Simulation summary

NaSi2N3 (Cmc21)
functional: r²SCAN, of the electrons alone, at long wavelengths
refractive index: 1.976
birefringence magnitude: 0.071

cubic PbAgLi2 (Fm-3m)
functional: GGA-PBE
density: 7.36 g/cm^3
signed distance to the hull of all other phases (positive above): 17 meV/atom
cohesive energy of the solid: 2.43 eV per atom
electronic density of states at the Fermi level N(E_F): 0.31 per eV per atom

monoclinic SnZr2O5 (P21/c)
functional: HSE
theoretical band gap: 3.10 eV

hexagonal AlMg6ScB4 (P-6m2)
functional: GGA-PBEsol
magnetic moment: 0.00 μB per atom

orthorhombic AlCuNa2P2 (Ibam)
functional: vdW-DF3-opt2
ΔE_f: -0.49 eV per atom

monoclinic PbBaO2 (C2/c)
functional: r²SCAN+rVV10
magnetic moment: 0.00 μB per atom

Li3NbO4 (P63mc)
functional: r²SCAN+rVV10
magnetic moment: 0.00 μB per atom

Nb12AlGe2Te (Fm-3)
functional: GGA-PBEsol
average volume per atom: 17.0 Å³ per atom

trigonal PbK2Cl6 (P312)
functional: r²SCAN+rVV10
ΔE_f: -1.53 eV per atom

orthorhombic TaCuRb2S4 (Fddd)
functional: r²SCAN+rVV10
density: 4.13 g/cm^3
signed distance to the hull of all other phases (positive above): 6 meV/atom
cohesive energy of the solid: 4.57 eV per atom

rhombohedral ZrSrN2 (R-3m)
functional: r²SCAN
ΔE_f: -1.56 eV per atom

PbNiZr half-Heusler
functional: r²SCAN
ΔE_f: -0.50 eV per atom

trigonal Cd3Li2H (P-3m1)
functional: r²SCAN
average volume per atom: 16.4 Å³ per atom

tetragonal PbIn4AgNa (P4/mmm)
functional: linear response in PBEsol
electron-phonon coupling constant λ: 0.99

Li2CoTeO6 (R-3)
functional: r²SCAN+U
largest atomic magnetic moment: 1.02 Bohr magnetons
μ_0M_s: 0.00 T
ferromagnetic stabilization energy relative to the lowest competing magnetic order: -6 meV per magnetic atom

Y2MgZn2 (Cmmm)
functional: GGA-PBE
average volume per atom: 23.4 Å³ per atom

orthorhombic PbBa (Cmcm)
functional: linear response in PBEsol
electron-phonon coupling constant λ: 0.22

Cu3TaTe4 (P-43m)
functional: r²SCAN
density: 6.91 g/cm^3
signed distance to the hull of all other phases (positive above): -96 meV/atom
cohesive energy of the solid: 3.92 eV per atom

BaTeO3 (R3m)
functional: r²SCAN
m*_DOS,e: 1.45 m_e
electron effective mass in the lightest direction: 0.46 m_e
heaviest principal electron mass: 0.80 m_e
energy of the next band above the CBM at the same k-point, relative to the CBM: 0.00 eV
m*_DOS,h: 2.42 m_e
hole effective mass in the lightest direction: 0.68 m_e

rhombohedral Na3PO3Se (R3c)
functional: r²SCAN+rVV10
average volume per atom: 15.3 Å³ per atom

orthorhombic WNa3O3N (Pmn21)
functional: HSE
theoretical smallest direct gap: 4.89 eV

orthorhombic NH4VO3 (Pbcm)
functional: r²SCAN+rVV10
magnetic moment: 0.00 μB per atom

NbO(PO4) (P4/n)
functional: r²SCAN+rVV10
magnetic moment: 0.00 μB per atom

CaSb2O6 (P321)
functional: r²SCAN
magnetic moment: 0.00 μB per atom